First-principles data

LAK on r²SCAN geometries predicts that an O atom (bonded to 3 Ga; 2.58 Å from the defect) at an O vacancy holding one H (charge -1; as H on metal; the missing O was bonded to 3 Ga; nearest metals Ga at 1.4 Å, Ga at 1.5 Å, Ga at 2.6 Å, Ga at 2.8 Å and Ga at 3.4 Å) in amorphous Ga2O3 (remark: such values missed their lab check; a learned potential made the glass; the structure isn't a minimum in HSE06; metals trap two of the electrons) has a C_Q (e²qQ/h) of ¹⁷O of 6.22 MHz.
PBEsol on HSE06 geometries predicts that Cu replacing La in hexagonal lanthanum oxide in P-3m1, no. 164 (charge +1, spin 1/2, about C1 symmetry, nucleus: La with 7 O at 2.33 to 2.78 Å, 2.78 Å from the atom with the most spin) (remark: a lower, rearranged state exists; the isotropic part lacks core polarization) has an A_iso(¹³⁹La) of -8.85 MHz and an axial component T of the ¹³⁹La A-tensor (A∥ = a_iso + 2T) of -0.66 MHz.